Calculated properties

[LDA] perovskite BaTiO3 with 1 Ga for Ti and 1 Nb for Ti in 8 formula units, lowest arrangement found, stress-free, space group Cm, pseudocubic axes a ≤ b ≤ c, single domain at 0 K and fixed strain (remark: the same calculation in r2SCAN+rVV10 missed its lab check; seems to include a switch that may be irreversible; the cell is polar, so this may be a frozen ferroelectric's response): large-signal permittivity along b over ±1 MV/cm = 171, polarization change ΔP along b under a field of 1 MV/cm applied in the stiffer sense = 6.26 μC/cm², Wst (1 MV/cm, E ∥ b, stiffer sense) = 2.84 J/cm³, induced polarization ΔP at E = 1 MV/cm in the more polarizable sense of b = 23.91 μC/cm², energy storage density at 1 MV/cm along b, in the softer direction = 2.99 J/cm³
[LDA] Si-substituted perovskite SrHfO₃ (1 Si on Hf sites per 8 formula units), T = 0 K, single domain, constant-strain conditions, stress-free R3̄ geometry, pseudo-cubic c ≥ b ≥ a (remark: not checked against measurements): secant permittivity along c between ±1 MV/cm = 35.9, change in c-axis polarization from 0 to 1 MV/cm = 3.09 μC/cm², stored energy density at 1 MV/cm along the c axis = 1.54 J/cm³
[r2SCAN+rVV10 with PBEsol's Born charges and ε∞] rutile polymorph of TiO₂, (100) film at -0.5% biaxial strain, space group Pnnm, the ideal rutile cell's axes, single domain at 0 K and fixed strain (remark: this method missed its lab check; undoped rutile TiO2 comes out much too soft): effective out-of-plane k value over ±1 MV/cm = 205, induced OOP polarization at a bias field of 1 MV/cm = 18.07 μC/cm², energy density ∫E dP on charging to 1 MV/cm along the surface normal = 8.16 J/cm³
[LDA] Ruddlesden-Popper-type Sr₃Ti₂O₇, stress-free, space group I4/mmm, the ideal Ruddlesden-Popper cell's axes a ≤ b, single domain at 0 K and fixed strain (remark: the same calculation in r2SCAN+rVV10 missed its lab check): large-signal permittivity along b over ±1 MV/cm = 106, induced polarisation along the b axis at 1 MV/cm = 9.28 μC/cm², dielectric energy density at an applied field of 1 MV/cm in the b direction = 4.35 J/cm³
[GGA-PBEsol] anatase TiO2 with 2 Mg for Ti and 4 Ta for Ti in 12 formula units, lowest arrangement found, stress-free, space group P-1, the ideal anatase cell's axes a ≤ b, single domain at 0 K and fixed strain (remark: the same calculation in r2SCAN+rVV10 missed its lab check): εr along a between E = −1 and +1 MV/cm = 48.7, Pa(1 MV/cm) − Pa(0) = 4.23 μC/cm², energy storage density at 1 MV/cm along the a axis = 2.09 J/cm³
[LDA] rutile TiO2, (001) film strained 25% of the way to the lattice of RhO2, space group P42/mnm, the ideal rutile cell's axes a ≤ b, single domain at 0 K and fixed strain (remark: the same calculation in r2SCAN+rVV10 missed its lab check; undoped rutile TiO2 comes out much too soft): effective out-of-plane k value over ±1 MV/cm = 240, induced OOP polarization at a bias field of 1 MV/cm = 21.18 μC/cm², energy density ∫E dP on charging to 1 MV/cm along the surface normal = 9.81 J/cm³
[GGA-PBEsol] rutile polymorph of TiO₂, (111) film clamped to the lattice of WO2, space group C2/c, the ideal rutile cell's axes a ≤ b, single domain at 0 K and fixed strain (remark: the same calculation in r2SCAN+rVV10 missed its lab check; undoped rutile TiO2 comes out much too soft): effective out-of-plane k value over ±1 MV/cm = 107, induced OOP polarization at a bias field of 1 MV/cm = 9.35 μC/cm², energy density ∫E dP on charging to 1 MV/cm along the surface normal = 4.60 J/cm³
[LDA] rutile TiO₂ with 1 Ti replaced by Hf in a supercell of 8 formula units, monodomain Cm phase, (110) film epitaxially constrained to the MoO₂ lattice, ideal rutile frame with a ≤ b, fixed strain, T = 0 K (remark: the same calculation in r2SCAN+rVV10 missed its lab check; for one orientation of the dopants; the cell is polar, so this may be a frozen ferroelectric's response; undoped rutile TiO2 comes out much too soft): effective out-of-plane k value over ±1 MV/cm = 66.0, induced OOP polarization at a bias field of 1 MV/cm = 5.76 μC/cm², energy density ∫E dP on charging to 1 MV/cm along the surface normal = 2.84 J/cm³
[LDA] perovskite SrTiO3 with 1 Hf for Ti in 4 formula units, (110) film at 0% biaxial strain, space group P1, pseudocubic axes a ≤ b, single domain at 0 K and fixed strain (remark: the same calculation in r2SCAN+rVV10 missed its lab check; for one orientation of the dopants; seems to include a switch that may be irreversible; the cell is polar, so this may be a frozen ferroelectric's response; omits the quantum motion that keeps real SrTiO3 non-polar): effective out-of-plane k value over ±1 MV/cm = 208, induced OOP polarization at 1 MV/cm (dielectrically stiffer sense) = 8.81 μC/cm², electrostatic energy density stored at 1 MV/cm in the dielectrically stiffer direction along the film normal = 3.84 J/cm³
[GGA-PBEsol] Al-substituted rutile TiO₂ (24-f.u. supercell, 2 Al_Ti, 1 oxygen vacancy), lowest-energy config. found, zero-stress cell, s.g. Cm, ideal-rutile axes a ≤ b, monodomain, const. strain, 0 K (remark: the same calculation in r2SCAN+rVV10 missed its lab check; functionals disagree on whether it's polar; seems to include a switch that may be irreversible; the cell is polar, so this may be a frozen ferroelectric's response; undoped rutile TiO2 comes out much too soft): secant permittivity along c between ±1 MV/cm = 272, polarization change ΔP from 0 to 1 MV/cm along the stiffer of the ±c directions = 20.04 μC/cm², stored energy density at 1 MV/cm along c (stiffer field polarity) = 6.42 J/cm³, induced polarization P_ind at E = 1 MV/cm (along c, softer polarity) = 27.98 μC/cm², U_stored (E = 1 MV/cm, E ∥ c, softer polarity) = 6.45 J/cm³
[r2SCAN+rVV10 with PBEsol's Born charges and ε∞] anatase TiO2 with 4 Te for Ti in 8 formula units, one quasi-random cell, stress-free, space group P1, the ideal anatase cell's axes a ≤ b, single domain at 0 K and fixed strain (remark: this method missed its lab check; the anatase cell is partly reconstructed; functionals give different forms of the anatase cell; the cell is polar, so this may be a frozen ferroelectric's response): secant permittivity along c between ±1 MV/cm = 36.4, polarization change ΔP from 0 to 1 MV/cm along the stiffer of the ±c directions = 2.94 μC/cm², stored energy density at 1 MV/cm along c (stiffer field polarity) = 1.44 J/cm³, induced polarization P_ind at E = 1 MV/cm (along c, softer polarity) = 3.33 μC/cm², U_stored (E = 1 MV/cm, E ∥ c, softer polarity) = 1.72 J/cm³
[r2SCAN+rVV10 with PBEsol's Born charges and ε∞] rutile TiO2 with 1 Al for Ti and 1 Ta for Ti in 8 formula units, lowest arrangement found, (101) film clamped to the lattice of SnO2, space group P1, the ideal rutile cell's axes, single domain at 0 K and fixed strain (remark: this method missed its lab check; for one orientation of the dopants; the cell is polar, so this may be a frozen ferroelectric's response; undoped rutile TiO2 comes out much too soft): effective out-of-plane k value over ±1 MV/cm = 96.2, induced OOP polarization at 1 MV/cm (dielectrically stiffer sense) = 6.82 μC/cm², electrostatic energy density stored at 1 MV/cm in the dielectrically stiffer direction along the film normal = 3.21 J/cm³
[r2SCAN+rVV10 with PBEsol's Born charges and ε∞] Ruddlesden-Popper-type Sr₅Ti₄O₁₃, (001) film at 0% biaxial strain, space group Ccce, the ideal Ruddlesden-Popper cell's axes a ≤ b, single domain at 0 K and fixed strain (remark: this method missed its lab check; functionals disagree on whether it's polar): effective out-of-plane k value over ±1 MV/cm = 48.2, induced OOP polarization at a bias field of 1 MV/cm = 4.18 μC/cm², energy density ∫E dP on charging to 1 MV/cm along the surface normal = 2.09 J/cm³
[GGA-PBEsol] BaSnO₃ crystallized in a perovskite lattice, (001) film at +1% biaxial strain, space group Fmmm, pseudocubic axes a ≤ b, single domain at 0 K and fixed strain (remark: not checked against measurements; its symmetry isn't settled; the gap is narrow, which makes responses unsure): effective out-of-plane k value over ±1 MV/cm = 20.4, induced OOP polarization at a bias field of 1 MV/cm = 1.71 μC/cm², energy density ∫E dP on charging to 1 MV/cm along the surface normal = 0.86 J/cm³
[GGA-PBEsol] Al/Ta co-substituted anatase TiO₂ with 4 Al and 4 Ta on the Ti sublattice per 8 f.u., lowest-energy arrangement identified, zero stress, space group P2/c, ideal anatase setting with a ≤ b, monodomain, clamped (constant-strain) response at 0 K (remark: the same calculation in r2SCAN+rVV10 missed its lab check): secant permittivity along c between ±1 MV/cm = 14.7, change in c-axis polarization from 0 to 1 MV/cm = 1.21 μC/cm², stored energy density at 1 MV/cm along the c axis = 0.60 J/cm³
[GGA-PBEsol] La/Sb co-substituted anatase TiO₂ with 1 La and 1 Sb on the Ti sublattice per 8 f.u., most stable configuration found, cell and ions fully relaxed, P1 symmetry, ideal anatase axes (a ≤ b), single-domain response at fixed strain, T = 0 K (remark: the same calculation in r2SCAN+rVV10 missed its lab check; seems to include a switch that may be irreversible; the cell is polar, so this may be a frozen ferroelectric's response): large-signal permittivity along b over ±1 MV/cm = 74.9, polarization change ΔP along b under a field of 1 MV/cm applied in the stiffer sense = 3.94 μC/cm², Wst (1 MV/cm, E ∥ b, stiffer sense) = 1.78 J/cm³, induced polarization ΔP at E = 1 MV/cm in the more polarizable sense of b = 9.14 μC/cm², energy storage density at 1 MV/cm along b, in the softer direction = 2.69 J/cm³